Computed values

We ran r²SCAN+rVV10 on CrSCl (I41/a) and found that its largest atomic moment is 2.75 μB, its magnetisation is 0.59 T and its lead of parallel spins over the best other order is 5 meV per magnetic atom.